Calculations on Cs2LiInSb2 in Ibam with r²SCAN+rVV10 shifted to the HSE06 gap yield a refractive index at long wavelengths of 2.86, an electronic permittivity of 8.18, a refractive index at 589 nm of 3.50, a birefringence at long wavelengths of 0.275, a birefringence at 589 nm of 0.421 and an onset of direct absorption at 1 per μm of 1.66 eV. With r²SCAN+rVV10 shifted to the HSE06 gap, we obtain for NaHS4 in P-1 a refractive index at long wavelengths of 2.24, an electronic permittivity of 5.02, a refractive index at 589 nm of 2.93, a birefringence at long wavelengths of 0.622, a birefringence at 589 nm of 1.940 and an onset of direct absorption at 1 per μm of 1.77 eV.